tetragonal BiMgSrH (P4/nmm), element: H by r2SCAN, harmonic -> square root of the one-axis MSD of hydrogen atoms at 298 K calculated with the r²SCAN functional 0.169 Å
trigonal RbCs2H3 (P-3m1), element: H by r2SCAN, harmonic -> square root of the one-axis MSD of hydrogen atoms at 298 K calculated with the r²SCAN functional 0.232 Å